Simulation summary

At the PBE0-D3(BJ)//ωB97X-D3(BJ) level, gaseous SiH2(nBu) (name: butyldihydridosilicon) (remark: this method's mean absolute error is over its lab check's limit) shows an electron affinity E(optimized neutral) − E(optimized anion) of 1.14 eV.
At the r2SCAN level, N solute at the fcc Rh Σ5 (001) twist grain boundary (one solute atom per 0.72 nm²) (remark: this method missed its lab check) shows a solute binding energy at the most stable site relative to an interstitial site in bulk Rh, negative if bound of -0.83 eV.
At the scalar-relativistic r2SCAN level, a free pair of neutral titanium and yttrium atoms (lowest electronic state found, classical scattering by the repulsive part of the potential, by centre-of-mass energy) (remark: not checked against measurements) shows a momentum-transfer cross section at 100 eV of 4.00 Å², a momentum-transfer cross section at 300 eV of 2.47 Å², a momentum-transfer cross section at 1000 eV of 1.30 Å² and a momentum-transfer cross section at 3000 eV of 0.637 Å².
At the r2SCAN-D4//ωB97X-D3(BJ) level, the gas-phase dissociative electron attachment e⁻ + SeOF2 → SeF2⁻ + O (remark: not checked against measurements) shows a thermochemical reaction threshold ΔE(0 K) of 2.53 eV.
According to r2SCAN, a Zn atom (bonded to 3 O; to 4 O without the defect; 2.75 Å from the defect) at an O vacancy (charge 0; the missing O was bonded to 2 Ga and 2 Zn; nearest metals Ga at 1.4 Å, Ga at 1.6 Å, Zn at 2.3 Å, Zn at 2.8 Å and Zn at 2.9 Å) in amorphous Ga-Zn oxide (Ga:Zn = 1:1) (remark: such values missed their lab check; a learned potential made the glass) has a ⁶⁷Zn NQCC (C_Q) of 47.6 MHz and an asymmetry parameter of the nuclear quadrupole interaction of 0.43.
At the B3LYP-D4/C-PCM level, the NH3-promoted aqueous hydrolysis of the Si-Si bond of Si(SiH3)(OH)2-SiH3 (Si cluster model) (3 further explicit waters, etchant at 1 mol/L, associative path) (remark: this method missed its lab check) shows a G(top) − G(bottom) at 25 °C for the two points that set the ωB97M-V barrier of 58.2 kJ/mol.
According to RPBE on rescaled rev-vdW-DF2 geometries, W in place of one Si atom 4.5 Å below the Mo/Si-terminated tetragonal MoSi2(110) surface (remark: the same calculation in rev-vdW-DF2 missed its lab check on pure metals) has a formation energy of substitutional W on the Si site (referenced to the elemental solids) of 3.18 eV.
According to LC-ωPBE-D3(BJ)/SMD//B3LYP-D4 with no outer waters and a literature proton hydration energy, the aqueous half-reaction [MoO(H2O)5]²⁺ + e⁻ ⇌ [Mo(OH)2(H2O)4]⁺ (remark: the same calculation in ωB97M-V/SMD missed its lab check; the method's mean absolute error on like measurements is 0.44 V) has an E°_red (vs. SHE) of -0.02 V.
At the r2SCAN+rVV10 level, the etch step *Ga + *AsH2 + HF(g) → *Ga-F + AsH3(g) (HF turning AsH2 into AsH3; once the site has reacted with 1 HF) on GaAs(110), with one OH on each top Ga and one H on each top As (1.35 nm² cell) (remark: not checked against measurements; a higher saddle may lie on the way; a lower path may exist; a surface atom is also pulled from its site; the saddle covers only a later part of the step; the surface is metastable, as it has a lower form) shows an intrinsic activation energy (relative to the adsorbed reactant) of 1.18 eV and a transition-state energy relative to the separated reactants of 0.24 eV.
At the PBEsol level, oxygen atoms randomly occupying carbon lattice sites in TiC (titanium(IV) carbide) (Fm-3m) (5.8 per 100 lattice sites, or 12% of the C sites) shows a crystallographic density D_x of 5.06 g/cm³ and a volume change relative to the perfect crystal with the same number of lattice sites (uncertainty at least 0.5 percentage points) of -0.2 %.
At the rev-vdW-DF2//r2SCAN+rVV10 level, the reaction RuO4 → RuO3* + O* at a full inhibitor layer of ethanethiol (bound by EtSH → C2H5S* + ½ H2; 6.3 per nm²) on bare Ru(0001) surface (1.57 nm² cell) (remark: not checked against measurements; the inhibitors move aside, over an unknown barrier; the top may be a constrained point on the way into the layer) shows a transition-state energy relative to the separated reactants of 0.03 eV and a ΔE_TS, inhibited minus uninhibited surface, each at its best site of 4.57 eV.
According to r2SCAN+rVV10 with HSE06 band edges + a hydrogenic model with r2SCAN's band mass, interstitial F in rhombohedral Sb2Te3 (R-3m) (remark: an unsure finite-size correction; a lower state may be missing; spin-orbit coupling matters here, and is left out; this method missed its lab check) has a (-1/0) level relative to the valence band maximum of 0.00 eV and a (-1/0) level's depth below the conduction band minimum of 0.43 eV.